Simulation summary

MoBiF6 (R-3) by HISS => calculated band gap 4.46 eV
(010)-oriented monoclinic SrBiO₂Cl surface (P2₁/m, monoclinic), thickness t = 8.4 Å by LDA => electron affinity 2.62 eV
rhombohedral Al₆C₃N₂ (R3̄m, rhombohedral), cobalt on the aluminum site (Co_Al) (next to 3 C), 1 out of 18 by HSE06 (remark: doubtful) => calculated widest gap near the Fermi level 0.508 eV, net spin moment of the cell 2 μB
(100)-oriented orthorhombic Hf₂AlSi₂ surface (Immm, orthorhombic), thickness t = 5.7 Å by r²SCAN+rVV10+SOC => density of states within about 0.2 eV of the Fermi level 0.765 states/eV per atom
ferroelectric lithium niobate, chromium on the niobium site (Cr_Nb), 1 out of 8 by PBEsol => substitution energy 4.32 eV
rhombohedral Hf₃ZrO (R3̄m, rhombohedral), tin on the zirconium site (Sn_Zr), 1 out of 7 by BEEF-vdW (remark: doubtful: it includes the strain energy of another functional's geometry) => substitution energy 0.18 eV
HgZn2SeTe2 (Cm), I substituting for Te (site 3 of 4), 25% I by LDA => calculated gap between filled and empty levels 0.000 eV
rhombohedral HfGe₃Si₂N₈ (R3m, rhombohedral) by HISS => calculated widest gap near the Fermi level 3.550 eV, calculated gap between filled and empty levels 3.550 eV